DFT results

Formula; Space group; Case; Method; Remark; Result
In6NP5; P3m1, trigonal; -; PET-MAD-S 1.6 (machine-learned potential); -; E_form -0.2 eV atom⁻¹
AgRb2CsF4; Imm2, orthorhombic; -; PBEsol0; -; calculated energy band gap 4.7 eV
NaClF2; P63/mmc; -; PBEsol; without LO-TO splitting; top zone-centre optical mode 607 cm-1
TaNb2Al9; Fmmm; -; r2SCAN+SOC; -; E_form -0.4 eV atom⁻¹
AlVTa; Imma, orthorhombic; -; r2SCAN; -; "a-axis lattice constant 4.972 Å; unit-cell parameter b 5.077 Å; cell parameter along the c axis 7.311 Å; ρ_calc 9.319 g/cm3; average nearest-neighbor distance 2.654 Å"
Ga6InP7; R3m, rhombohedral; biaxially strained by +2% in the (0001) plane; MACE-MPA-0 (machine-learned potential); without LO-TO splitting; top zone-centre optical mode 358 cm-1
NbTaSi3C5; P3m1, trigonal; -; r2SCAN+SOC; doubtful: the average over energy may be far from the value at the Fermi level itself, and can even change the other way; electronic DOS in a window of about ±0.2 eV centered on the Fermi energy 0.310 states/eV per atom
ZnLa2Si; Fm-3m, cubic; -; PBEsol; -; "elastic constant C44 39.36 GPa; Drude plasma energy ħω_p averaged over directions 3.763 eV; orientation-averaged ρλ product 18.21 10⁻¹⁶ Ω m²; Poisson's ratio from the Hill-averaged bulk and shear moduli 0.303; polycrystalline longitudinal elastic wave velocity v_l 3.992 km s⁻¹; polycrystalline transverse sound velocity 2.122 km s⁻¹"